Computed values

| formula | space group | case | method | result | experiment |
|---|---|---|---|---|---|
| Ge₈SSe₇ | Pm | (001)-plane biaxial strain: -3% | rev-vdW-DF2 | energy relative to the unstrained cell 14.80 meV/atom; mean in-plane stress, positive in tension -3.590 GPa | - |
| bismuth aluminum oxide BiAlO₃ | R3m | at a pressure of 2.5 GPa | DFT (PBEsol) | calculated band gap 2.43 eV | - |
| tungsten ruthenium oxide WRu₃O₈ | C2/m | - | PET-OMAD-S (machine-learned potential) | lowest optical phonon at the zone centre (negative if imaginary) -193.5 cm⁻¹ | - |
| magnesium mercury sulfide MgHgS₂ | P-4m2 | fixed CdHgS₂ cell | DFT-LDA | electron effective mass 0.11 electron masses | - |
| Cd₆SeSTe₄ | P3 | -2.4% [1-100] uniaxial strain | r2SCAN meta-GGA | mean transverse strain 0.804 % | - |
| rock-salt CsCl | Fm-3m | - | GW (G0W0@PBE) | calculated band gap 7.65 eV | CsCl (Pm-3m): band gap = 8.3 eV |
| tungsten disilicide | Fm-3m | - | DFT (PBE) | density 7.785 g/cm³; mean distance to the nearest neighbour 2.552 Å; lattice constant a 5.894 Å; shortest distance from W to another atom 2.552 Å | WSi2 (tetragonal, I4/mmm): density = 9.87 g/cm³ (theoretical density) |
| HfSnGe2O8 | I-4 | +1.6% uniaxial strain along [001], other dimensions held | HSE06@PBE | calculated smallest direct gap 4.046 eV | - |